DFT results

1. interstitial O near the interface of SiO2 on Si0.5Ge0.5(001) strained to Si, 0.8 Å into the Si0.5Ge0.5 from interface 2, bonded to 2 Si at charge 0, bonded to 2 Si at charge -2: TASK (remark: one site in one model; its rebonding leaves an atom further out short of a bond; not converged with the cell's size; its depth differs with its charge; the same calculation in HSE06 missed its lab check) disproportionation energy U_eff for 2 D^q → D^(q+1) + D^(q−1), q = -1 -1.78 eV
2. interstitial H near the Si(001)/HfO₂ interface, 0.2 Å into the Si from interface 1, the upper (001) face of Si against HfO2, bonded to 1 O at charge +1, bonded to 2 Hf at charge -1: HSE06 (remark: one site in one model; its rebonding leaves an atom further out short of a bond; its depth differs with its charge; this method missed its lab check) disproportionation energy U_eff for 2 D^q → D^(q+1) + D^(q−1), q = 0 -2.54 eV
3. interstitial H near the interface of pseudomorphic Ge on Si(001), depth 5.8 Å in Ge (interface 1), bonded to 2 Ge in charge state +1 and to 1 Ge in charge state -1: HISS (remark: one site in one model; a charge may be bound only by the small cell; the same calculation in HSE06 missed its lab check) disproportionation energy U_eff for 2 D^q → D^(q+1) + D^(q−1), q = 0 -0.46 eV
4. Ga substituting for As near the interface of Al₂O₃ with the cation-terminated In₀.₅Ga₀.₅As(001) surface, In₀.₅Ga₀.₅As side of interface 2 between the lower cation-terminated In₀.₅Ga₀.₅As(001) surface and Al₂O₃, depth 7.9 Å, site bonded to 2 Ga and 2 In: HISS (remark: one site in one model; not converged with the cell's size; the same calculation in HSE06 missed its lab check) disproportionation energy U_eff for 2 D^q → D^(q+1) + D^(q−1), q = +1 0.35 eV